AgInPBr (P2/m), at 6 GPa by PBEsol => longest distance from Br to its first shell of neighbours 2.950 Å, change in volume -7.899 %